PBEsol+SOC gives DyVO4 in I41/amd a maximum site-projected spin moment of 4.771 Bohr magnetons and a largest magnitude of the atomic orbital moment μL of 2.756 Bohr magnetons. In experiments on it, the ordered moment is 9 μB (for Dy, 1.85 K).
DFT (PBEsol) gives the potassium cerium iron oxide KCe2FeO6 in #148 a formation enthalpy of -2.44 eV per atom.